Calculated properties

Calculations on the (02-21) surface plane of rhombohedral Ni8MnMg3 (R3m, #160) with r2SCAN yield an E_surf of 1.9 J/m^2.
With r²SCAN+U, we obtain for LiFeSi3O8 (P-1) a compression modulus of 65 GPa.
Calculations on cubic Y4Ge3 (I-43d, #220) with PBEsol yield an enthalpy of formation of -0.9 eV atom⁻¹.
Calculations on tetragonal ordered Ge0.75Si0.25 (P-4m2, #115) with r²SCAN+rVV10 yield an enthalpy of formation of 0.0 eV atom⁻¹.